Calculated properties

Compound, Space group, Case, Theory, Remark, Result
zircon-type HfSiO4, -, "Si antisite on the Hf site, charge 0, atom: O with 1 Si at 1.59 Å and 1 Hf at 1.99 Å, 3.0 Å from the defect", HSE06 ΔSCF on r2SCAN geometries, such values missed their lab check, O 1s XPS chemical shift relative to the defect-free host -0.97 eV
zinc-blende SiGe, F-43m, "vacancy of Si, an ordered alloy, net spin 2 μB at charge 0 and 3 μB at charge -1, in a metastable form at charge 0", HISS, the spin is unsure; such values missed their lab check, "photoluminescence linewidth at 0 K for recombination of a conduction-band electron with the defect in charge state 0 0.10 eV; PL FWHM (0 K, hole capture, initial charge -1) 0.10 eV"
bare W(110), -, "reaction WCl5 → WCl4* + Cl* at a full inhibitor layer of bis(dimethylamino)dimethylsilane (bound by SiMe2(NMe2)2 → SiC4H12N* + C2H6N*; 1.3 per nm²), less one molecule per cell,, 1.48 nm² cell, gas at 10 Pa", transition-state theory on r2SCAN+rVV10, "not checked against measurements; from a constrained structure, not a true saddle; other bonds change too; with estimated vibrations", "log10 of net reaction events per site per second at 250 °C, disregarding competing reactions 4.1; log10 of net reaction events per site per second at 400 °C, disregarding competing reactions 4.0; log10 of net reaction events per site per second at 550 °C, disregarding competing reactions 4.0"
the aqueous cleavage of the Si-N bond of Si(NH2)3-NHSiH3 (a cluster model of silicon nitride) by H2SO4, -, "3 further explicit waters, etchant at 1 mol/L, its parts already together, associative path", B3LYP-D4/C-PCM, "this method missed its lab check; probably overstates the barrier, as another protonated group would leave first; ωB97M-V's Si-N barriers are far below those from measured etch rates", rise in G at 25 °C evaluated between the same two points as the ωB97M-V barrier 45.4 kJ mol⁻¹
am-InGaZnO4, -, "In atom (bonded to 5 O; 3.47 Å from the defect) at interstitial H (charge -1; as H on metal; nearest metals Zn at 1.6 Å, Zn at 1.7 Å, Zn at 3.0 Å, Ga at 3.1 Å and Zn at 3.2 Å)", LAK on r2SCAN geometries, "such values missed their lab check, which had only other elements; a learned potential made the glass; usually not the lowest form at this charge", C_Q(¹¹⁵In) 267 MHz
amorphous SiO2 with 4.1×10¹⁴ OH/cm², -, "reaction [C2H3O2]* + Hf(MeCp)2Me(OMe) → Me* + [C2H3O2]Hf(MeCp)2(OMe) (Hf(MeCp)2Me(OMe) = methoxo(methyl)bis(methylcyclopentadienyl)hafnium) at a full inhibitor layer of acetic acid (bound by AcOH + OH* → C2H3O2* + H2O; 3.4 per nm²), less one molecule per cell,, at a gas pressure of 10 Pa, in a 1.45 nm² simulation cell", transition-state theory on r2SCAN+rVV10, not checked against measurements; an unconfirmed saddle; one patch of a glass that a learned potential made; the slab has a lower form; with estimated vibrations, "log10 A (s⁻¹), reaction from the adsorbed state, 250 °C 13.0; log10 k_fwd (k_fwd in s⁻¹, adsorbed reactant) at 250 °C -7.2"
amorphous HfO2 with 6.7×10¹⁴ OH/cm², -, "benzoic acid adsorbed, at a gas pressure of 10 Pa, in a 1.19 nm² simulation cell", transition-state theory on optB88-vdW//r2SCAN+rVV10, not checked against measurements; one patch of a glass that a learned potential made, "lg θ_eq for molecular adsorption at 250 °C, with no reactions considered 0.0"
the gas-phase oxidative addition PtCl2(CO)2 + HCl → PtHCl3(CO)2, -, -, transition-state theory with Eckart tunneling on r2SCAN-D4//ωB97X-D3(BJ), the same calculation in ωB97M-V missed its lab check on rates; may be far slower at low pressure, decadic logarithm of the reaction rate constant in cm³ per molecule per second at 100 °C in the high-pressure limit -39.9; decadic logarithm of the reaction rate constant in cm³ per molecule per second at 200 °C in the high-pressure limit -34.3; decadic logarithm of the reaction rate constant in cm³ per molecule per second at 300 °C in the high-pressure limit -30.6; decadic logarithm of the reaction rate constant in cm³ per molecule per second at 400 °C in the high-pressure limit -27.9
Mo2SbS2, P21/m, "DFT-r2SCAN optimised structure, b_0 < a_0 < c_0", r2SCAN + spin-orbit coupling, -, mean Fermi velocity v_F 4.07 ×10⁵ m/s
"Si(111), with one H on each top Si atom", -, "etch step (*Si)GeH2(OH) + HCl(g) → *SiH + GeH2Cl(OH)(g) (HCl breaking the last Ge-Si back bond), 1.15 nm² cell", transition-state theory on RPBE//r2SCAN+rVV10, r2SCAN+rVV10 missed its lab check on barriers, log10 of the elementary-step rate per free surface site in s⁻¹ from the gas at p = 1 Torr and T = 25 °C -27.0; log10 of the elementary-step rate per free surface site in s⁻¹ from the gas at p = 1 Torr and T = 250 °C -14.3; log10 of the elementary-step rate per free surface site in s⁻¹ from the gas at p = 1 Torr and T = 600 °C -7.4
perovskite SrTiO3 with 4 Ca for Sr in 8 formula units, -, "one quasi-random cell, (110) film at -2% biaxial strain, space group Pm, pseudocubic axes a ≤ b", r2SCAN+rVV10, "not checked against measurements; the perovskite cell's tilts and polarity may come from its cation order; for one orientation of the dopants; the cell is polar, so this may be a frozen ferroelectric's response; omits the quantum motion that keeps real SrTiO3 non-polar; includes local shifts around the defects", ionic polarisation using formal charges 23.7 μC cm⁻²
"slab model of the monoclinic Hf0.5Zr0.5O2 (111) surface (P21/c, free-standing, 2 cation layers)", -, "ordering: alternating Hf/Zr planes, in-plane lattice: relaxed, areas: as cut, adsorbates: none", r2SCAN+rVV10, "not checked against measurements; the film left that phase as it relaxed, and what it became depends on the search", mean bond length of surface oxygen with 3 cation neighbours 2.15 Å; mean Bader charge of 3-coordinate oxygen at the surface -1.34 e; mean bond length of surface oxygen with 4 cation neighbours 2.15 Å; mean Bader charge of 4-coordinate oxygen at the surface -1.34 e
a (111) superlattice of perovskite SrTiO3 and SrSnO3, -, "2 and 2 cation planes in turn, stress-free, space group Pc, pseudocubic axes a ≤ b ≤ c, single domain at 0 K and fixed strain", r2SCAN+rVV10 with PBEsol's Born charges and ε∞, this method missed its lab check; omits the quantum motion that keeps real SrTiO3 non-polar, "mean out-of-plane relative permittivity over a field sweep of ±1 MV cm⁻¹ 32.1; polarization induced by 1 MV/cm (normal to the layers, in the stiffer sense) 2.74 μC/cm²; energy density stored at 1 MV/cm (normal to the layers, in the stiffer sense) 1.37 J/cm³; polarization induced by 1 MV/cm (normal to the layers, in the softer sense) 2.77 μC/cm²; energy density stored at 1 MV/cm (normal to the layers, in the softer sense) 1.39 J/cm³"
O2_S in free-standing monolayer 1T-HfS2, -, -, HSE06, such values missed their lab check, transition level ε(0/-2) measured from the VBM 1.55 eV; transition level ε(0/-2) measured down from the CBM 0.63 eV; ε(0/-2) vs. vacuum -5.51 eV
bare Ru(0001) slab, -, "tetrakis(ethylmethylamido)hafnium adsorbed on a full inhibitor layer of butanal (bound by butanal → C4H7O* + ½ H2; 3.8 per nm²), less one molecule per cell,, at a gas pressure of 10 Pa, in a 1.57 nm² simulation cell", transition-state theory on optB88-vdW//r2SCAN+rVV10, not checked against measurements; with estimated vibrations, "lg θ_eq for molecular adsorption at 250 °C, with no reactions considered -4.4"
Ta(CH3)3Cl2 + Si2H6 → TaH(CH3)3Cl + SiH3SiH2Cl (gas-phase ligand exchange), -, -, ωB97X-D3(BJ), -, interatomic distance R(Ta-H) of the newly created bond in the first product 1.75 Å; Mayer bond index for the Ta-H bond formed in the first product 0.96; Hirshfeld partial charge on the Ta atom of the first product 0.65 e; length of the newly formed Si–Cl bond in the second product 2.06 Å; Mayer bond order between the newly bonded Si and Cl atoms in the second product 1.11; q_Hirshfeld(Si) at the reaction site in the second product 0.25 e
N2 on the Co/Si-terminated (100) surface of CoSi at an initial SiCl coverage of 9.4 nm⁻², -, simulation cell of 1.17 nm² in the surface plane, RPBE//rev-vdW-DF2, the same calculation in rev-vdW-DF2 missed its lab check on clean surfaces, E_ads (negative if bound) 0.03 eV
a free-standing (100) film of 6 cation layers cut from polar orthorhombic (Pca21) ZrO2, -, "polar axis c, with 1 × (O replaced by NH) on each face per 26 Å² cell", one-shot HSE06 on r2SCAN+rVV10 orbitals and geometries, not checked against measurements, "surface energy (mean of both faces, relative to the crystal and free NH3 and H2O at 0 K) 2.0 J m⁻²; energy above the monoclinic bulk (space group P21/c), with NH3 and H2O referenced to the free molecules at 0 K 607.3 meV per cation; parent bulk phase energy with the monoclinic (P21/c) bulk set to zero 62.4 meV per cation; surface functionalization energy per O replaced by NH (from the bare film, reactant NH3, byproduct H2O, negative if downhill) 1.065 eV"
P-doped amorphous SiO2 (PSG) with eight Si atoms for every P atom (simulation cell Si32P4O74), -, "one H2 molecule, bottleneck geometry for a single cell: centre to nearest atom of the empty glass 1.42 Å, ring composition 9 Si, 2 P and 11 O, shortest guest–glass separation H···O 1.98 Å", r2SCAN on r2SCAN+rVV10 geometries, not checked against measurements; the glass is a bond-switching model, "overall permeation barrier along the optimal minimum-energy path (MEP) through the glass, referenced to the isolated gas species 0.60 eV; overall diffusion barrier along the optimal minimum-energy path (MEP) through the glass, referenced to the lowest-energy site 0.64 eV"
reaction Ta(N(CH3)2)2(NH)* → Ta(HN(CH3)2)(N(CH3)2)N* on N-terminated ε-TaN(10-11), -, -, r2SCAN+rVV10//rev-vdW-DF2, this method puts whole depositions too far uphill, "reaction energy E_rxn, non-interacting separate adsorbates 0.56 eV"
otherwise bare Ge(001)-(2×1), -, "reaction SiH2* → Si* + H2(g) (elimination from an adsorbed fragment; the group's H leaves with one of its own H atoms) bridging neighbouring atoms of two dimers in one row (Ge and Ge), 2.56 nm² slab cell", HSE06-D3(BJ)//r2SCAN+rVV10, not checked against measurements, activation energy 1.95 eV; barrier for the back reaction of the adsorbed products 0.89 eV
gas-phase dissociative ionization e⁻ + SeMe(vinyl) → SeMe⁺ + C2H3 + 2 e⁻, -, -, B2GP-PLYP-D3(BJ)//ωB97X-D3(BJ), not checked against measurements, 0 K thermochemical threshold energy 11.91 eV
a-GaZnO (Ga:Zn = 1:5), -, "Zn atom (bonded to 3 O; 3.78 Å from the defect) at an O vacancy holding two H (charge +2; as one H on metal and a hydroxyl; the missing O was bonded to 4 Zn; nearest metals Zn at 2.1 Å, Zn at 2.2 Å, Zn at 2.3 Å, Zn at 2.8 Å and Zn at 3.7 Å)", HSE06 on r2SCAN geometries, such values missed their lab check; a learned potential made the glass, ⁶⁷Zn NMR quadrupolar coupling parameter C_Q 52.7 MHz
cyclic CH2CH2CH2CHCH adsorbed on the Ni(111) surface, -, -, detailed balance with unit sticking on optB88-vdW//rev-vdW-DF2, the same calculation in rev-vdW-DF2 missed its lab check on binding energies, log10 of the desorption rate constant in s⁻¹ at 200 °C 6.0; log10 of the desorption rate constant in s⁻¹ at 300 °C 7.9; log10 of the desorption rate constant in s⁻¹ at 400 °C 9.3